SnGe$_2$F$_8$ (C2/m) by r2SCAN+rVV10 → energy above the convex hull 88 meV/atom, atomisation energy per atom 4.13 eV per atom, density ρ 4.25 g/cm³, heat of formation with spin-orbit effects included -2.426 eV per atom
ScIrAl$_5$ (P4/mmm) by r²SCAN → density of states at the Fermi level with spin-orbit coupling 0.27 per eV per atom, cohesive energy E$_c$ including the spin-orbit interaction 4.73 eV per atom